DFT results

According to r2SCAN+rVV10, F-43m InP(100) on top of Pa-3 RuS2(100) has a work per unit area to separate the interface into two free surfaces of 1.38 J m-2, a shortest interatomic distance across the interface of 2.58 Å and an interfacial dipole energy of -0.50 eV.

At the r2SCAN+rVV10 level, Fm-3m Rb2PbCl6(111) on Fm-3m Mg2Si(111) shows a work per unit area to separate the interface into two free surfaces of 1.61 J m-2, a shortest interatomic distance across the interface of 2.31 Å and an interfacial dipole energy of 2.15 eV.

At the r2SCAN+rVV10 level, the interface between Zn(0001) and Si-terminated X1 oxyorthosilicate-type La2SiO5(010) (remark: this method failed a lab check: a work of adhesion's change between two substrates) shows a reversible work per unit area to separate the interface into two free surfaces of 0.59 J m-2, a work of adhesion (limited to the metal's work of cohesion) of 0.59 J m-2 and a contact angle of 89 °.

According to r2SCAN+rVV10, Cr(110) on BaF2(111) (fluorite structure) (remark: this method failed a lab check: a work of adhesion's change between two substrates) has a reversible work per unit area to separate the interface into two free surfaces of 0.72 J m-2, a work of adhesion (limited to the metal's work of cohesion) of 0.72 J m-2 and a contact angle of 140 °.